Calculated properties

Crystal & Case & Method & Remark & E$_{bind}$ (positive if bound) for F$_{O}$[+] + V$_{Hf}$[-] -> (F$_{O}$-V$_{Hf}$)[0] [eV] \\
\hline
ferroelectric orthorhombic HfO$_2$ & complex formed by F on the O site and a Hf vacancy & DFT (r2SCAN) & the host may rearrange around F_O–v_Hf(0); F_O–v_Hf can rearrange into a lower defect; the host may rearrange around v_Hf(-1); v_Hf can rearrange into a lower defect & 0.98 \\